Computed values

formula	space group	theory	absorption cross section per particle volume (C_abs/V) for a small sphere immersed in water, 400 to 700 nm [μm²/μm³]	absorption cross section per particle volume (C_abs/V) for a small sphere immersed in water, 700 to 1350 nm [μm²/μm³]
LaRh6GeAs3	P-6m2, #187	r²SCAN	13	4.7